Computed values

With rev-vdW-DF2, we obtain for the reaction HCOOH* → HCO* + OH* on Ir(211) precovered with 1.6 hfac per nm² (1.82 nm² cell, hfac: hexafluoroacetylacetonate) (remark: the barrier may be too high, as the path starts above the reactants' lowest state) a C-O distance in the transition state (breaking bond) of 1.88 Å, a magnitude of the transition state's imaginary frequency (rigid slab) of 299 cm-1, a net Bader charge on the adsorbate in the transition state of -0.51 e and a zero-point correction to the forward barrier of -0.05 eV.